{"compound": "CaF2-type nickel disilicide", "method": "LDA", "D(E) averaged from about 0.2 eV below to about 0.2 eV above EF [states/eV per atom]": 0.295, "mean carrier speed at the Fermi energy [10⁵ m/s]": 6.795}
{"compound": "As3Se2S", "space_group": "P-3m1", "system": "at 10 GPa", "method": "r²SCAN", "D(E) averaged from about 0.2 eV below to about 0.2 eV above EF [states/eV per atom]": 0.438}
{"compound": "zirconium titanium platinum silicide Zr2TiPtSi4", "space_group": "Pm", "system": "-3% biaxial strain in the (001) plane, other dimensions held", "method": "GGA-PBEsol", "remark": "doubtful: the average over energy may be far from the value at the Fermi level itself, and can even change the other way", "D(E) averaged from about 0.2 eV below to about 0.2 eV above EF [states/eV per atom]": 0.498}
{"compound": "Bi2RuFeO6", "space_group": "Pmm2", "method": "GGA-PBE", "remark": "doubtful", "D(E) averaged from about 0.2 eV below to about 0.2 eV above EF [states/eV per atom]": 0.373, "spin polarization around the Fermi energy [%]": -66.55, "max. atomic spin moment ms [Bohr magnetons]": 3.565}
{"compound": "Ti3TaSi3Ge", "space_group": "Pmm2", "system": "+1.2% biaxial strain in the (001) plane", "method": "AM05", "D(E) averaged from about 0.2 eV below to about 0.2 eV above EF [states/eV per atom]": 0.611}
{"compound": "indium aluminum oxide InAlO3", "space_group": "Pm-3m", "system": "at 6 GPa", "method": "revPBE", "D(E) averaged from about 0.2 eV below to about 0.2 eV above EF [states/eV per atom]": 0.252}
{"compound": "gold bismuth hydride AuBiH4", "space_group": "Cmmm", "system": "at 2 GPa", "method": "LAK", "D(E) averaged from about 0.2 eV below to about 0.2 eV above EF [states/eV per atom]": 0.196}
{"compound": "MoH", "space_group": "P42/mmc", "method": "GGA-PBE", "D(E) averaged from about 0.2 eV below to about 0.2 eV above EF [states/eV per atom]": 0.560, "mean carrier speed at the Fermi energy [10⁵ m/s]": 4.888}
{"compound": "hafnium tungsten niobium nitride Hf2WNb2N5", "space_group": "Immm", "method": "GGA-PBEsol", "D(E) averaged from about 0.2 eV below to about 0.2 eV above EF [states/eV per atom]": 0.404}
{"compound": "Al2Hf4CN", "space_group": "P-3m1", "method": "GGA-PBE", "D(E) averaged from about 0.2 eV below to about 0.2 eV above EF [states/eV per atom]": 0.350}
{"compound": "YScV2O6", "space_group": "P-3m1", "system": "spins ferromagnetic", "method": "GGA-PBEsol", "D(E) averaged from about 0.2 eV below to about 0.2 eV above EF [states/eV per atom]": 0.321, "spin polarization around the Fermi energy [%]": 49.71, "max. atomic spin moment ms [Bohr magnetons]": 1.427}
{"compound": "ordered Ba0.5Sr0.5RuO3", "space_group": "Fm-3m", "system": "at 7.5 GPa", "method": "GGA-PBE", "D(E) averaged from about 0.2 eV below to about 0.2 eV above EF [states/eV per atom]": 0.500, "spin polarization around the Fermi energy [%]": 1.91, "max. atomic spin moment ms [Bohr magnetons]": 0.880}